First-principles data

formula; case; method; remark; reaction threshold energy from thermochemistry at 0 K [eV]
electron-impact dissociative attachment of IrHCl2 gas forming IrCl2 and H⁻; -; r²SCAN-D4//ωB97X-D3(BJ); not checked against measurements; 2.16
gas-phase EI fragmentation (CF3)2CHOH + e⁻ → [CF3CH(CF2)OH]⁺ + F + 2e⁻; parent molecule: hexafluoroisopropanol; r²SCAN-D4//ωB97X-D3(BJ); -; 13.52
gas-phase EI fragmentation OsI4 + e⁻ → [OsI3]⁺ + I + 2e⁻; -; CCSD(T)//ωB97X-D3(BJ); not checked against measurements; 9.97
gas-phase dissociative ionization e⁻ + InMe3(NMe3) → InMe2(NMe3)⁺ + CH3 + 2 e⁻; -; r²SCAN-D4//ωB97X-D3(BJ); not checked against measurements; 7.55